LiAlS2 (P3m1), +1.5% biaxial strain in the (0001) plane
functional: r2SCAN
calculated E<sub>g</sub>: 2.05 eV

B4N3P (P3m1)
functional: MS2
near-Fermi-level density of states (DOS, window half-width ≈ 0.2 eV): 0.068 states/eV per atom

PbZrBa<sub>2</sub>O<sub>6</sub> (Fm-3m)
functional: WC
calculated E<sub>g</sub>: 2.25 eV

Cu<sub>2</sub>Au (P-3m1), -2% axial strain in the [0001] direction
functional: LDA
volume per atom: 13.2 Å3/atom

Sc2InBN4 (P2/m)
functional: HSE06
calculated E<sub>g</sub>: 1.38 eV

α-Si<sub>3</sub>N<sub>4</sub>, +2.4% biaxial strain in (11-20), no Poisson relaxation
functional: GFN1-xTB (tight binding)
effective mass of electrons: 0.89 m_0
experiment: Si3N4 (amorphous): electron mass 0.5 m_e (film, approximate value)

Sn2PI (Pmc21), -2.25% biaxial strain in the (100) plane
functional: r²SCAN+rVV10
remark: doubtful: it includes the strain energy of another functional's geometry
strain-induced change in total energy: 3.790 meV per atom

TiHfPTe2, sheet
functional: PBE
near-Fermi-level density of states (DOS, window half-width ≈ 0.2 eV): 0.440 states/eV per atom